tetragonal LuAuO (No. 129) / PBEsol (remark: without LO-TO splitting) / highest zone-center phonon: 568 cm⁻¹
trigonal CsScGeBr6 (No. 149) / PBEsol / elastic constant C33: 14.37 GPa / elastic constant C44: 5.19 GPa / Poisson's ratio (Hill average): 0.345 / longitudinal speed of sound in a polycrystal: 2.363 km/s / transverse speed of sound in a polycrystal: 1.149 km/s / elastic Debye temperature: 114.4 K
trigonal Ti3WC2As2 (No. 156) / PBEsol+SOC / density of states within about 0.2 eV of the Fermi level: 0.228 states/eV per atom
rhombohedral ordered Zn0.25Hg0.75Te (No. 160), constrained to the CdHg3Te4 lattice / revM06 / calculated smallest direct gap: 1.382 eV
TiWS3Se (P3m1) / optB88-vdW / density of states within about 0.2 eV of the Fermi level: 0.412 states/eV per atom
trigonal PtAl3 (No. 164) / r2SCAN / phonon-limited resistivity at 300 K: 10.1 μΩ cm
Cu3Sn (P63/mmc), -1% biaxial strain in the (0001) plane / r2SCAN (remark: without LO-TO splitting) / highest zone-center phonon: 223 cm⁻¹
tetragonal NaIn3Sb2Te2 (No. 115) / r2SCAN / volume: 37.0 Å³ per atom
rhombohedral Ta2VMoC4 (No. 160) / HSE06 / density of states within about 0.2 eV of the Fermi level: 0.266 states/eV per atom
BaAu2Ga2 (I4/mmm) / LDA (remark: without LO-TO splitting) / highest zone-center phonon: 178 cm⁻¹
orthorhombic SrPtH4 (No. 71) / SevenNet-0 (machine-learned potential) / formation energy: -0.54 eV per atom
tetragonal MgCu4P2 (No. 136), -2.4% biaxial strain in (001), no Poisson relaxation / HSE06 / density of states within about 0.4 eV of the Fermi level: 0.081 states/eV per atom / energy relative to the unstrained cell: 12.25 meV/atom / mean in-plane stress, positive in tension: -6.293 GPa